DFT results

hexagonal CeCuCd (space group P-62m) by PBEsol => average DOS within approximately ±0.2 eV of the Fermi level 2.248 states/eV per atom, DOS spin polarization near EF 10.44 %, largest single-site spin moment (m_max) 0.069 μB
tetragonal Cr4Mg (space group I4/m) by HSEsol+SOC => average DOS within approximately ±0.2 eV of the Fermi level 0.447 states/eV per atom